Calculated properties

r2SCAN gives Br at the S position (BrS) in ε-indium(III) sulfide (1 in 18) a calculated widest gap near the Fermi level of 0.810 eV and a calculated gap between filled and empty levels of 0.000 eV. Measurements on undoped In2S3 (I41/amd) find a band gap of 2.1 eV.
r2SCANh gives monoclinic NaMg7C12 (space group C2/m, #12) (close pair) (remark: doubtful: the moment doesn't fit the electron count, so bands are partly filled on this k-mesh) a calculated widest gap near the Fermi level of 1.648 eV, a calculated gap between filled and empty levels of 0.000 eV, a net spin moment of the cell of 1.5 μB and a largest spin moment on one atom of 0.117 μB.
PBEsol0 predicts that a neutral Se-site vacancy (VSe) (site 2 of 4) in monoclinic Cd4ZnSe4Te (space group Cm, #8) (30-atom cell) has a calculated widest gap near the Fermi level of 2.458 eV and a calculated gap between filled and empty levels of 2.458 eV.
PBEsol predicts that a neutral Sb-site vacancy (VSb) in rhombohedral CsK2Cu3Sb2 (space group R-3m, #166) (32-atom cell) has a calculated widest gap near the Fermi level of 0.786 eV and a calculated gap between filled and empty levels of 0.000 eV.
HSE06 predicts that a neutral Zn-site vacancy (VZn) (site 6 of 6) in monoclinic Zn6S2SeTe3 (space group Cm, #8) (36-atom cell) has a calculated widest gap near the Fermi level of 1.515 eV and a calculated gap between filled and empty levels of 0.000 eV.
HSE06+D3(BJ) gives InSb3S2Te4 (space group P1) a calculated widest gap near the Fermi level of 0.458 eV and a calculated gap between filled and empty levels of 0.458 eV.
HSE06 gives La substituting for Ba in Ba2LuTaO6 (space group Fm-3m) (1 in 8) a calculated widest gap near the Fermi level of 4.995 eV and a calculated gap between filled and empty levels of 0.000 eV.
HSEsol predicts that a neutral native Mg interstitial (Mg_{i}) in tetragonal LiMgBN2 (space group I-4m2, #119) (45-atom cell) has a calculated widest gap near the Fermi level of 2.532 eV and a calculated gap between filled and empty levels of 1.113 eV.
WC predicts that Hg substituting for Li in LiSbF6 (space group R-3) (1 in 4) has a calculated widest gap near the Fermi level of 3.115 eV and a calculated gap between filled and empty levels of 0.000 eV.
HSE06 gives Ga at the Ge position (GaGe) in hexagonal Bi2Ge3O9 (space group P6_3/m, #176) (1 in 6) a calculated widest gap near the Fermi level of 4.259 eV and a calculated gap between filled and empty levels of 0.000 eV.
PBEsol gives monoclinic PbGe2F6 (space group C2/m, #12) a calculated widest gap near the Fermi level of 3.231 eV and a calculated gap between filled and empty levels of 3.231 eV.
r2SCAN+rVV10+SOC predicts that Mg at the In position (MgIn) (site 2 of 2) in monoclinic In3Ga2AlAs6 (space group P2, #3) (1 in 6) has a calculated widest gap near the Fermi level of 0.616 eV and a calculated gap between filled and empty levels of 0.000 eV.
HISS predicts that a neutral Cl vacancy in CsCrVCl6 (space group P312) (27-atom cell) (remark: doubtful) has a calculated widest gap near the Fermi level of 2.491 eV.
HSE06 gives Ge at the Pb position (GePb) (site 2 of 2) in monoclinic PTO (space group C2/c, #15) (1 in 8) a calculated widest gap near the Fermi level of 3.518 eV and a calculated gap between filled and empty levels of 3.518 eV.
BLYP+D3(BJ) predicts that Br at the S position (BrS) (site 2 of 4) in monoclinic Ag2CdSnS4 (space group Pm, #6) (1 in 16) has a calculated widest gap near the Fermi level of 0.799 eV and a calculated gap between filled and empty levels of 0.000 eV.
r2SCANh predicts that neutral antisite In on the Ga sublattice (InGa) (site 4 of 4) in rhombohedral In3Ga4P3As4 (space group R3m, #160) (42-atom cell) has a calculated widest gap near the Fermi level of 0.801 eV and a calculated gap between filled and empty levels of 0.801 eV.